Calculated properties

Q: What does ωB97M-V//r²SCAN+rVV10 give for NH3 adsorbed on H-terminated Ge(111), with one H on each top Ge atom (non-dissociative adsorption, θ = 0.80 nm⁻²) (remark: not checked against measurements)?
A: The adsorption energy (negative if bound) is -0.19 eV.